Ti4WC4N (space group R-3m) by DFT (r2SCAN) => density of states within about 0.4 eV of the Fermi level 0.307 states/eV per atom